Simulation summary

Calculations on Sn-doped InP (F-43m, 6.1×10²⁰ cm⁻³, 3.12% of P sites substituted) (without spin-orbit coupling, r2SCAN+rVV10 cell size and shape kept as before doping, periodically spaced neutral dopants) with LAK on r2SCAN geometries (remark: not checked against measurements; its carriers are neither clearly free nor bound; the valence band edge is ill-defined) yield a calculated mean energy of the minority-spin in-gap impurity band above the valence band maximum of 0.29 eV, a calculated lower edge of the minority-spin impurity band in the gap relative to the VBM of 0.18 eV, a calculated in-gap IB maximum, E_max − Ev (minority spin) of 0.42 eV, an occupied fraction of the minority-spin impurity band in the gap of 53 %, a percentage tin character of the dopant-induced in-gap band in the minority spin channel of 26 % and a total projected weight on Sn's neighbors of the in-gap impurity states in the minority spin channel of 21 %. Calculations on BAs (F-43m) with a substitutional oxygen concentration of 2.3×10²¹ cm⁻³ (6.25% of the arsenic sublattice) (ordered neutral dopants, lattice constants fixed at pristine r2SCAN values, dopant site symmetry mm2, SOC neglected) with r2SCAN (remark: not checked against measurements; the valence band edge is ill-defined) yield a calculated mean energy of the minority-spin in-gap impurity band above the valence band maximum of 1.12 eV, a calculated lower edge of the minority-spin impurity band in the gap relative to the VBM of 0.77 eV, a calculated in-gap IB maximum, E_max − Ev (minority spin) of 1.36 eV, an occupied fraction of the minority-spin impurity band in the gap of 0.0 %, a percentage oxygen character of the dopant-induced in-gap band in the minority spin channel of 5 % and a total projected weight on O's neighbors of the in-gap impurity states in the minority spin channel of 43 %. Calculations on Sb-doped ZnSe (F-43m, 6.9×10²⁰ cm⁻³, 3.12% of Se sites substituted) (non-SOC calculation, ordered array of charge-neutral dopants, undoped r2SCAN cell parameters, dopant point group -43m) with LAK on r2SCAN geometries (remark: not checked against measurements; another form is close in energy, and other methods may prefer it; its carriers are neither clearly free nor bound; the valence band edge is ill-defined) yield a calculated mean energy of the minority-spin in-gap impurity band above the valence band maximum of 0.39 eV, a calculated lower edge of the minority-spin impurity band in the gap relative to the VBM of 0.21 eV, a calculated in-gap IB maximum, E_max − Ev (minority spin) of 0.54 eV, an occupied fraction of the minority-spin impurity band in the gap of 67 %, a percentage antimony character of the dopant-induced in-gap band in the minority spin channel of 39 % and a total projected weight on Sb's neighbors of the in-gap impurity states in the minority spin channel of 19 %. Calculations on InAlP2(P-4m2):Ge_P 3.12%, 6.8×10²⁰ cm⁻³ (periodically doped ordered alloy, neutral impurities, r2SCAN cell parameters from before doping, excluding SOC) with r2SCAN (remark: not checked against measurements; the valence band edge is ill-defined) yield a calculated mean energy of the minority-spin in-gap impurity band above the valence band maximum of 0.40 eV, a calculated lower edge of the minority-spin impurity band in the gap relative to the VBM of 0.29 eV, a calculated in-gap IB maximum, E_max − Ev (minority spin) of 0.58 eV, an occupied fraction of the minority-spin impurity band in the gap of 1 %, a percentage germanium character of the dopant-induced in-gap band in the minority spin channel of 25 % and a total projected weight on Ge's neighbors of the in-gap impurity states in the minority spin channel of 25 %. With LAK on r2SCAN geometries, we obtain for heavily Be-doped 4H-SiC (P6_3mc) with 6.25% substitution on the Si sublattice (3.0×10²¹ cm⁻³) (periodic neutral impurity centers of 3m symmetry, hexagonal site with a first shell of 4 C, pristine r2SCAN lattice vectors, non-SOC calculation) (remark: not checked against measurements; another form is close in energy, and other methods may prefer it; its carriers are neither clearly free nor bound; the valence band edge is ill-defined) a calculated mean energy of the minority-spin in-gap impurity band above the valence band maximum of 0.26 eV, a calculated lower edge of the minority-spin impurity band in the gap relative to the VBM of -0.32 eV, a calculated in-gap IB maximum, E_max − Ev (minority spin) of 0.68 eV, an occupied fraction of the minority-spin impurity band in the gap of 6 %, a percentage beryllium character of the dopant-induced in-gap band in the minority spin channel of 10 % and a total projected weight on Be's neighbors of the in-gap impurity states in the minority spin channel of 60 %.